First-principles data

MnGeI4 in C2/m
functional: HSE06 hybrid DFT
calculated energy gap: 2.94 eV

RhSi64 in P-43m
functional: r2SCAN meta-GGA
calculated energy gap: 0.00 eV